Within ωB97X-D3(BJ), gaseous AlH(NH2)2⁺ (doublet, cation of: diamidohydridoaluminium) is found to have a central atom–ligand distance d(Al–H) of 1.548 Å, a shortest distance from the central aluminum atom to a ligand nitrogen atom of 1.744 Å, a largest Al–N separation between centre and ligand of 1.942 Å, a minimum H-Al-N angle of 116 deg, a largest ∠H–Al–N of 140 deg and a N-Al-N bond angle of 104 deg.
polar orthorhombic (Pca21) ZrO2 with Pb on 9.38% of the cation sites and compensating vacancies on 4.69% of the O sites (stress-free, one quasi-random Zr29Pb3O61 cell, uniform polarization reversal with oxygen crossing the cation planes, through Pbcm) was studied in r²SCAN+rVV10 (remark: not checked against measurements), where its polarization reversal barrier equals 105.6 meV per formula unit, its end-point energy difference of the switching path (final minus initial) at fixed dopant arrangement equals 0.8 meV per formula unit and its half the switched polarization along c equals 61.4 μC/cm2.
The reaction H* + H* → H2(g) (recombinative desorption) at neighbouring atoms of two dimers in one row (Ge-H and Ge-H) on otherwise clean Ge(001) 2×1 surface with one substitutional C atom dimerised with the first atom (2.56 nm² slab cell) was studied in HSE06-D3(BJ)//r²SCAN+rVV10 (remark: not checked against measurements), where its reaction energy ΔEr to the isolated products equals 0.81 eV.
Within HSE06 on r²SCAN geometries, an O atom (bonded to 1 In and 2 Ga at 1.82 to 2.14 Å) in amorphous In-Ga oxide (In:Ga = 1:1) (defect-free, quenched sample 4) (remark: such values missed their lab check; a learned potential made the glass) is found to have an electric quadrupole coupling constant C_Q of the O-17 nucleus of 6.66 MHz.
Within r²SCAN+SOC + Boltzmann transport with a constant mean free path, hexagonal PbPt (DFT-r2SCAN optimised crystal structure) (remark: the same calculation in r2SCAN missed its lab check; the mean Hall coefficient's sign depends on the scattering that is assumed) is found to have an apparent carrier concentration from the magnitude of the mean Hall coefficient at 295 K of 11.8 ×10²² cm⁻³ and a Hall mobility μH at 295 K per nanometer of mean free path of 0.493 cm²/Vs.
A Zn atom (bonded to 4 O; 2.46 Å from the defect) at interstitial H (charge -1; as a hydroxyl; nearest metals Zn at 2.4 Å, Zn at 2.4 Å, Zn at 2.5 Å, Zn at 2.5 Å and Ga at 2.6 Å) in low-density non-crystalline InGaZnO4 (mass density 4.75 g/cm³) was studied in r2SCAN meta-GGA (remark: such values missed their lab check; a learned potential made the glass; it may ionize in a larger cell; metals trap two of the electrons, and in HSE06 such forms are almost never as stable as charge +1), where its ⁶⁷Zn quadrupole coupling C_Q (eQV_zz/h) equals -24.7 MHz and its electric field gradient asymmetry parameter equals 0.88.
single Nb adatom on a free-standing pristine 1T-PtSe2 monolayer (relaxed adsorption geometry) was studied in r²SCAN+rVV10, where its Bader charge of Nb equals 1.68 e, its Hirshfeld spin moment of Nb equals 0.60 μB, its total magnetisation equals 1 μB, its minimum Nb–Pt separation equals 2.46 Å and its minimum Nb–Se separation equals 2.48 Å.
the reaction Ni(CO)2(NH3)(g) → Ni(CO)2(g) + NH3(g) was studied in CCSD(T)//ωB97X-D3(BJ) (remark: not checked against measurements), where its bond dissociation energy D_0 equals 1.07 eV.
Within HSE06 hybrid DFT, substitutional N on an O site with added F near the amorphous Al2O3/amorphous InGaZnO4 interface (6.5 Å from interface 1 on the amorphous InGaZnO4 side) (remark: one site in one model; includes a wider rearrangement of the stack; its depth differs with its charge; not checked against measurements) is found to have an E_bind of F (isolated-atom reference, positive = stable against loss of the atom), same charge +3 with and without the atom of 3.28 eV and an E_bind of F (isolated-atom reference, positive = stable against loss of the atom), same charge +1 with and without the atom of 3.04 eV.
Within rev-vdW-DF2, TiCpNCl3 adsorbed on N/Ti-terminated TiN(100) is found to have a q_Bader(ads) of -1.67 e, a work function change upon adsorption at one adsorbate per 1.34 nm² of 0.86 eV and a highest adsorbate normal-mode frequency (harmonic approximation) of 3169 cm⁻¹.
a free-standing (001) film of 2 cation layers cut from tetragonal (P42/nmc) HfO2 (indexed on a 3.6 × 3.6 × 5.2 Å cell, in-plane lattice relaxed, with areas as cut, bare, held to its symmetry) was studied in PBEsol on r²SCAN+rVV10 geometries (remark: not checked against measurements; keeps its phase only while its symmetry is held), where its surface formation energy (mean of both faces) equals 0.72 J/m^2, its relative energy ΔE referenced to monoclinic P21/c bulk equals 704.9 meV per cation and its vacuum-level difference ΔE_vac between the two sides (absolute value) equals 0.00 eV.
the reaction Mo(NH)(OH)Cl2* → Mo(OH)Cl2* + NH* on β-Mo2N(001) was studied in non-spin-polarized r²SCAN+rVV10//rev-vdW-DF2 (remark: the same calculation in rev-vdW-DF2 missed its lab check; these minima needn't be the lowest), where its activation barrier of the forward step, referenced to the local minimum just before the saddle point equals 1.438 eV and its reverse activation energy relative to the adjacent product-side local minimum equals 1.048 eV.